DFT results

When a freestanding 0.66 nm (112) film of NbP (niobium phosphide) (space group I41md) ([1-10] transport at 300 K, asymmetrically terminated film of 6 atomic planes, Nb-terminated top side decorated with ordered Cl adatoms at an areal density of 3.4 nm⁻²) is calculated with PBEsol on rescaled r2SCAN geometries (remark: not checked against measurements; functionals differ widely on its moments), the ballistic conductance per width is 2.79 G₀/nm, the ballistic conductance per cross-sectional area is 0.332 ×10¹⁵ S/m², the ratio to the bulk's ballistic conductance per area is 4.61, the ratio to the bulk's conductivity (at the same constant relaxation time) is 1.52 and the ratio to the clean film's ballistic conductance (along the same crystal direction) is 0.599.
When Cr diffusion via vacancies in CoSi2 (cobalt silicide) (space group Fm-3m) (substitutional on the Co site, paired with a Co vacancy, chemical potentials limited by the elemental phases or spontaneous vacancy formation, competing compounds neglected) is calculated with RPBE on r2SCAN geometries (remark: the same calculation in r2SCAN missed its lab check; an upper bound; diffusion in real samples may be far faster), the activation energy of diffusion with equilibrium vacancies (Co-rich) is 3.32 eV and the activation energy of diffusion with equilibrium vacancies (Si-rich) is 2.08 eV.